Crystal, Space group, Case, Method, Remark, Result
zinc-blende GaAs, F-43m, "C interstitial, neutral defect with 2 unpaired electrons, concentration 1 × 10²⁰ cm⁻³, T = 300 K, RTA", HSE06 (partly with r2SCAN force constants) + T-matrix and Boltzmann transport, "the same calculation in r2SCAN missed its lab check; leaves out scattering by the defect's spin or reorientation; from a small supercell, whose images affect the defect strongly; rough, as an atom is too loosely held to be harmonic", frequency at which the cumulative κL reaches 50% of its total 1.5 THz; phonon mean free path at 50% cumulative thermal conductivity 180 nm
monolayer MoTe2 with an adsorbed Fe_3 cluster, -, not reacted with the substrate, r2SCAN+rVV10, this method missed its lab check; an atom lies within the surface; rests on an intact structure that is metastable against reacting with the surface; the flat form isn't level, E_upright/heaped − E_flat -1.11 eV